DFT results

tetragonal Y5Al3 in No. 140 by r²SCAN -> volume 26.4 Å^3/atom
Y10Au3As8O10 in I4 by r²SCAN -> volume 18.2 Å^3/atom
Rb2Li2TiS4 in P42/mcm by r2SCAN+rVV10 -> volume 24.8 Å^3/atom
KPb2AcCl8 in Pmmm by r2SCAN+rVV10 -> volume 29.2 Å^3/atom
orthorhombic MgGaAs in No. 63 by r²SCAN -> volume 20.5 Å^3/atom
hexagonal Y3Pt2AuIn3 in No. 189 by r²SCAN -> volume 22.0 Å^3/atom
Li3Sc3GeSe8 in R-3m by r²SCAN -> volume 21.7 Å^3/atom
tetragonal BaSr2GeO in No. 123 by r2SCAN+rVV10 -> volume 27.2 Å^3/atom
tetragonal La3ScZn4 in No. 123 by r²SCAN -> volume 24.2 Å^3/atom
tetragonal MoPd7 in No. 139 by r²SCAN -> volume 14.9 Å^3/atom
rhombohedral Cs2CuU3O12 in No. 166 by r²SCAN -> volume 17.4 Å^3/atom
La2PtSi3 in Fmmm by r²SCAN -> volume 22.0 Å^3/atom